compound, space group, case, method, remark, result
BaMgAu₂Ga, I4̄m2, "gold-site silver (Ag_Au), sublattice concentration 1/10", AM05, doubtful: it includes the strain energy of another functional's geometry, ΔE_sub 0.8 eV
Fe₆CoGe, P4/mmm, "neutral missing iron atom (v_Fe) (site 1 of 3), vs. pure elements, 32 atoms/cell", DFT-PBEsol, -, formation energy 1.6 eV
WPt₈, I4/mmm, -, WC, doubtful: it includes the strain energy of another functional's geometry, ΔEf -0.2 eV per atom
Sc2SeS, P63/mmc, "(11-20) surface, 5.5 Å film", DFT (LDA), -, DOS near EF (about ±0.4 eV) 0.625 states/eV per atom
RuNi6Zn, P4/mmm, "neutral Zn vacancy, 32-atom cell", DFT-r2SCAN, -, DOS near EF (about ±0.4 eV) 0.791 states/eV per atom; spin polarization ratio near the Fermi energy -33.71 %; M_tot per cell 21.95 μ_B; maximum site-projected spin moment 1.641 μ_B
AsSb₄P, Cm, -, rev-vdW-DF2, -, DOS near EF (about ±0.4 eV) 0.156 states/eV per atom; mixing enthalpy with respect to Cm AsP₅ and Cm AsSb₅ 15.53 meV per atom
BaCoP₂O₇, P1̄, "phosphorus-site tin (Sn_P) (site 2 of 2), sublattice concentration 1/8", DFT-r2SCAN, -, M_tot per cell 13 μ_B; maximum site-projected spin moment 2.766 μ_B
CaBiBS₄, P1̄, "neutral calcium self-interstitial (Caᵢ), periodic cell with 28 atoms", r2SCAN+D3(BJ), -, maximum host-atom displacement 2.231 angstrom
Sr₅CaZn₄, P4/mmm, "(101) surface plane, t_film = 11.3 Å", r2SCAN+D3(BJ)-ATM, -, DOS near EF (about ±0.2 eV) 0.870 states/eV per atom
Ba2LaTaO6, R-3, "Sb substituting for Ta, 1 in 4", PBE0, -, calculated widest band gap in the vicinity of the Fermi level 6.003 eV; calculated energy gap between occupied and unoccupied states 6.003 eV
B₇N₄P₃, Cm, -, r2SCAN+D3(BJ), -, ΔEf -0.4 eV per atom
NiCu₂Al, P4/mmm, "aluminum-site zinc (Zn_Al), 25% Zn doping", MN15-L, -, DOS near EF (about ±0.4 eV) 0.357 states/eV per atom
Pb₄Zr₃TiO₁₂, Cm, -, MACE-MPA-0 (machine-learned potential), -, ΔEf -2.6 eV per atom
Bi₃SbSeTe₅, R3m, "selenium-site sulfur (S_Se), sublattice concentration 1/4", HSE06+D3(BJ), -, ΔE_sub 0.0 eV
SrLa₂Cu₆, -, "film with its surfaces parallel to the (101̄0) planes, approximately 13 Å in thickness, {11-20}-oriented with respect to the parent hexagonal axes", vdW-DF2, -, vacuum work function 3.8 eV
In2Ga2S3Se3, C2, "(100) surface, 14.3 Å film", DFT-PBEsol, -, mean nearest-neighbor separation 2.458 angstrom; film thickness measured between the outermost atomic centers 12.76 angstrom; shortest interatomic distance 2.310 angstrom
WPtNi, I4mm, "(100) surface plane, t_film = 6.8 Å", vdW-DF-cx, -, DOS near EF (about ±0.2 eV) 0.906 states/eV per atom; spin polarization ratio near the Fermi energy -9.64 %; maximum site-projected spin moment 0.400 μ_B
Mg₂GeSiO₆, Cc, -, DFT-r2SCAN, -, average distance d_avg from Mg to the 6 nearest atoms 2.101 angstrom
PdZn₃, C2/m, -, HISS, -, DOS near EF (about ±0.4 eV) 0.225 states/eV per atom
CoNiCu3Al5, P4mm, "(110) surface, 4.1 Å film", DFT-r2SCAN, -, vacuum work function 4.7 eV
Ba₂Mg₁₇, R3̄m, "neutral missing magnesium atom (v_Mg) (12-fold site), 38-atom cell, Ba-rich growth conditions", DFT-PBEsol, -, formation energy 1.0 eV
HgZnSeTe, P1, -, SOGGA11-X, -, calculated widest band gap in the vicinity of the Fermi level 2.633 eV; calculated energy gap between occupied and unoccupied states 2.633 eV
In₆GaAlP₈, R3m, "neutral missing phosphorus atom (v_P) (site 4 of 8), vs. pure elements, 48 atoms/cell", r2SCAN+D3(BJ)-ATM, -, formation energy 4.0 eV
ZrTi₂Ni₉, C2/m, "titanium-site molybdenum (Mo_Ti), sublattice concentration 1/6", DFT-PBEsol, -, DOS near EF (about ±0.4 eV) 0.459 states/eV per atom
CuAgIn₄As₂Te₄, C222, -, vdW-DF3-opt2, -, ΔEf -0.2 eV per atom
ThSi2-type YSi₂, -, "silicon-site silver (Ag_Si), 12.5% Ag doping", DFT-HSE06, -, DOS near EF (about ±0.4 eV) 0.275 states/eV per atom
TiMo₂GaC₂, P6₃/mmc, "gallium-site cadmium (Cd_Ga), sublattice concentration 1/8", DFT-PBEsol, -, DOS near EF (about ±0.4 eV) 0.421 states/eV per atom
HfTaN, P4/nmm, -, DFT-r2SCAN, -, unit-cell parameter a 3.306 angstrom; ρ 14.67 g/cm³; mean nearest-neighbor separation 2.155 angstrom; mean nearest-neighbor distance dNN(Ta) 2.143 angstrom
MgAl₂GeO₆, C2/c, "(001) surface plane, t_film = 10.0 Å", DFT-PBEsol, -, VBM depth below vacuum 7.1 eV
SrGeN₂, P2₁/c, "(001) surface plane, t_film = 10.5 Å", optB88-vdW, -, VBM depth below vacuum 3.4 eV
L12 Fe₃Ni, -, "(111) surface plane, t_film = 6.0 Å", DFT-r2SCAN, -, calculated band-gap energy 0.0 eV
WCr₇, R3̄m, -, DFT-r2SCAN, -, unit-cell parameter a 8.142 angstrom; length of lattice vector c 10.02 angstrom